{"formula": "hexagonal Nb₅Si₃ (pentaniobium trisilicide)", "sg": "P6₃/mcm", "case": "K(Nb) (8-fold site), 1 in 20", "xc": "r2SCAN", "substitution energy [eV]": 6.45}
{"formula": "tetragonal YbFe₄Ge₂(100) surface", "sg": "P4₂/mnm", "case": "3.5 Å film", "xc": "rMS-RPBEl", "remark": "4f moments left out", "magnetic moment [μB per atom]": 1.17}
{"formula": "tetragonal CaBiO₂I(100) surface", "sg": "I4mm", "case": "4.0 Å film", "xc": "optB86b-vdW", "ionization energy [eV]": 5.65}
{"formula": "hexagonal LaPtAs", "sg": "P6₃/mmc", "case": "V(Pt)⁰, 24-atom cell, from the pure elements", "xc": "r2SCAN+SOC", "remark": "doubtful: it includes the strain energy of another functional's geometry", "formation energy [eV]": 1.14}
{"formula": "Cs2AlGaH4", "sg": "Pm", "xc": "MACE-MPA-0 (machine-learned potential)", "energy of mixing from CsAlH2 and CsGaH2 in the Cmcm structure [meV/atom]": -4.841}
{"formula": "tetragonal Ta₈Rh₂GaSn", "sg": "P422", "xc": "HSEsol+SOC", "computed band gap [eV]": 0.00}
{"formula": "trigonal Hf₃Ti₂VN₆", "sg": "P3m1", "case": "v(N)⁰ (site 4 of 6), 48-atom cell", "xc": "r2SCAN+rVV10", "spin polarisation near the Fermi level [%]": 25.79, "largest spin moment on one atom [μB]": 1.601}
{"formula": "rhombohedral ordered ScSe₀.₅S₀.₅(112̄0) surface", "sg": "R3m", "case": "7.3 Å film", "xc": "HSE06", "remark": "doubtful: it includes the strain energy of another functional's geometry", "surface energy [J/m²]": 1.13}